Computed values

With ωB97M-V//ωB97X-D3(BJ), we obtain for the gas-phase dissociation BH2(PH3)⁻ (rearranged) → BH2⁻ + PH3 (remark: not checked against measurements; a ground state's spin is unsure) a dissociation energy D_0 of 4.18 eV.

With ωB97M-V//ωB97X-D3(BJ), we obtain for the gas-phase dissociation MoF4(NH2)⁻ → MoF4 + NH2⁻ (remark: not checked against measurements) a dissociation energy D_0 of 4.85 eV.